When C12H12Br2Cl2AuN2 [P-1] (+1.2% uniaxial strain along [100]) is calculated with BEEF-vdW, the density of electronic states g(E) within roughly 0.4 eV on either side of the Fermi level is 0.091 states/eV per atom.
When AlPu3 [P4mm] (+3.6% biaxial strain in the (001) plane, other dimensions held) is calculated with r2SCAN, the density of electronic states g(E) within roughly 0.4 eV on either side of the Fermi level is 1.442 states/eV per atom and the largest atomic spin magnetic moment is 4.704 μB.
We ran WC on CdNi3 [I4/mmm] (no spin) and found that its density of electronic states g(E) within roughly 0.4 eV on either side of the Fermi level is 1.548 states/eV per atom.
When C20H16Br4FeS8Se8 [P-1] (+1% uniaxial strain along [010], other dimensions held) is calculated with r2SCAN+D3(BJ), the density of electronic states g(E) within roughly 0.4 eV on either side of the Fermi level is 0.113 states/eV per atom, the spin polarisation of the electronic states near the Fermi level is -38.79 %, the largest atomic spin magnetic moment is 3.810 μB, the total energy per atom referenced to zero strain is 0.081 meV per atom and the σ (uniaxial, tension positive) is 0.155 GPa.
When Zn12AuPtSr2 [I4/mmm] is calculated with r2SCAN+SOC, the density of electronic states g(E) within roughly 0.4 eV on either side of the Fermi level is 0.422 states/eV per atom.
We ran rev-vdW-DF2 on Bi5Ga [C2/c] (at 6 GPa) and found that its density of electronic states g(E) within roughly 0.4 eV on either side of the Fermi level is 0.516 states/eV per atom.
We ran r2SCAN on Fe8GaN4 [I4/m] and found that its density of electronic states g(E) within roughly 0.4 eV on either side of the Fermi level is 0.700 states/eV per atom, its spin polarisation of the electronic states near the Fermi level is -37.35 % and its largest atomic spin magnetic moment is 2.225 μB.
We ran r2SCAN+rVV10 on Zn2AuPdTi8 [I4/mmm] and found that its density of electronic states g(E) within roughly 0.4 eV on either side of the Fermi level is 0.647 states/eV per atom.
We ran r2SCAN+D3(BJ) on TiSnZr2Te8 [C2/m] (-1.5% biaxial strain in the (001) plane) and found that its density of electronic states g(E) within roughly 0.4 eV on either side of the Fermi level is 0.359 states/eV per atom, its total energy per atom referenced to zero strain is 3.076 meV per atom and its avg. in-plane stress (+ = tension) is -1.037 GPa.
When Al4Fe2Mn [R-3m] (at 20 GPa) is calculated with PBEsol (remark: doubtful), the density of electronic states g(E) within roughly 0.4 eV on either side of the Fermi level is 0.442 states/eV per atom and the largest atomic spin magnetic moment is 2.598 μB.
When Ga2Mn5Ge [I-4m2] (+2% biaxial strain in the (001) plane, other dimensions held) is calculated with PBEsol (remark: not the ground state), the density of electronic states g(E) within roughly 0.4 eV on either side of the Fermi level is 1.011 states/eV per atom, the largest atomic spin magnetic moment is 2.717 μB, the total energy per atom referenced to zero strain is 8.377 meV per atom and the avg. in-plane stress (+ = tension) is 5.319 GPa.
When RuCo3Ni2Si4 [C2/m] is calculated with PBEsol, the density of electronic states g(E) within roughly 0.4 eV on either side of the Fermi level is 0.623 states/eV per atom and the energy relative to the P2/m ordering is -12.07 meV per atom.
We ran r2SCAN+rVV10 on VWTa2Se8 [P3m1] (on the lattice of Ta2WVS8) (remark: doubtful: the cells may be in different spin or electronic states, so their differences needn't come from the stated change) and found that its density of electronic states g(E) within roughly 0.4 eV on either side of the Fermi level is 0.323 states/eV per atom and its spin polarisation of the electronic states near the Fermi level is -13.27 %.
We ran PBEsol on VWIr10 [Imm2] and found that its density of electronic states g(E) within roughly 0.4 eV on either side of the Fermi level is 0.830 states/eV per atom.
We ran HSE06+D3(BJ) on Pt5SSe4Te5 [P3m1] (-0.5% biaxial strain in the (0001) plane) and found that its density of electronic states g(E) within roughly 0.4 eV on either side of the Fermi level is 0.307 states/eV per atom.
When ReWNb2S8 [Pmm2] (Pmm2 order with 57% unlike pairs) is calculated with r2SCAN+rVV10, the density of electronic states g(E) within roughly 0.4 eV on either side of the Fermi level is 0.261 states/eV per atom and the E − E(Pmm2 order, 0% unlike pairs) is -106.8 meV per atom.
When NbP6O12 [R-3] (+2.4% biaxial strain in the (0001) plane) is calculated with rev-vdW-DF2, the density of electronic states g(E) within roughly 0.4 eV on either side of the Fermi level is 0.286 states/eV per atom, the total energy per atom referenced to zero strain is 1.083 meV per atom and the avg. in-plane stress (+ = tension) is 0.779 GPa.
We ran BEEF-vdW on Ag10Au2In3Bi [Pmmm] and found that its density of electronic states g(E) within roughly 0.4 eV on either side of the Fermi level is 0.322 states/eV per atom.
When In2Nb3Hf [P1] is calculated with r2SCAN, the density of electronic states g(E) within roughly 0.4 eV on either side of the Fermi level is 0.727 states/eV per atom.
When Zr3HfP4 [P3m1] is calculated with r2SCAN, the density of electronic states g(E) within roughly 0.4 eV on either side of the Fermi level is 0.297 states/eV per atom.
When Nb2WTiO8 [Cmmm] is calculated with WC, the density of electronic states g(E) within roughly 0.4 eV on either side of the Fermi level is 0.495 states/eV per atom.
We ran BEEF-vdW on Ga4Co4Fe4NbTa3 [P-43m] (at 6 GPa) and found that its density of electronic states g(E) within roughly 0.4 eV on either side of the Fermi level is 0.553 states/eV per atom, its spin polarisation of the electronic states near the Fermi level is 64.31 % and its largest atomic spin magnetic moment is 0.581 μB.
We ran r2SCAN on CrAsS2 [C2/m] (on the lattice of CrSbS2) and found that its density of electronic states g(E) within roughly 0.4 eV on either side of the Fermi level is 0.279 states/eV per atom and its largest atomic spin magnetic moment is 2.869 μB.
We ran HSE06 on LaMnAl6 [P4/mmm] (spins ferromagnetic) and found that its density of electronic states g(E) within roughly 0.4 eV on either side of the Fermi level is 0.272 states/eV per atom, its spin polarisation of the electronic states near the Fermi level is -30.91 % and its largest atomic spin magnetic moment is 3.485 μB.
When Rh5Ir5Mn2 [Pmmm] is calculated with vdW-DF-C09, the density of electronic states g(E) within roughly 0.4 eV on either side of the Fermi level is 1.041 states/eV per atom, the spin polarisation of the electronic states near the Fermi level is 22.63 % and the largest atomic spin magnetic moment is 2.651 μB.
When FeLaO3 [R-3c] (spins up-up-down-down) is calculated with SOGGA, the density of electronic states g(E) within roughly 0.4 eV on either side of the Fermi level is 0.627 states/eV per atom, the largest atomic spin magnetic moment is 2.507 μB and the energy referenced to the calculation started from parallel spins is 108.6 meV per Fe atom. In experiments on FeLaO3 (Pnma), the ordered moment is 4.6 μB (for Fe).
When Ni6CrW [Pmm2] (+2% uniaxial strain along [010], other dimensions held) is calculated with vdW-DF2, the density of electronic states g(E) within roughly 0.4 eV on either side of the Fermi level is 0.970 states/eV per atom and the largest atomic spin magnetic moment is 1.481 μB.
We ran r2SCAN on Pd4Zr2HfAs4 [Pm] (+1.5% uniaxial strain along [001]) (remark: doubtful: the average over energy may be far from the value at the Fermi level itself, and can even change the other way) and found that its density of electronic states g(E) within roughly 0.4 eV on either side of the Fermi level is 0.206 states/eV per atom.
When MoCuO4 [C2/c] is calculated with rVV10, the density of electronic states g(E) within roughly 0.4 eV on either side of the Fermi level is 0.379 states/eV per atom, the spin polarisation of the electronic states near the Fermi level is -32.88 % and the largest atomic spin magnetic moment is 0.556 μB.
When VSnPt2S8 [P3m1] is calculated with r2SCAN+D3(BJ), the density of electronic states g(E) within roughly 0.4 eV on either side of the Fermi level is 0.264 states/eV per atom, the spin polarisation of the electronic states near the Fermi level is 69.35 % and the largest atomic spin magnetic moment is 1.394 μB.
We ran TM on SnAg3Pd12 [P4/mmm] and found that its density of electronic states g(E) within roughly 0.4 eV on either side of the Fermi level is 0.893 states/eV per atom.
When IrHfSb [P-42m] is calculated with r2SCAN+SOC, the density of electronic states g(E) within roughly 0.4 eV on either side of the Fermi level is 0.241 states/eV per atom.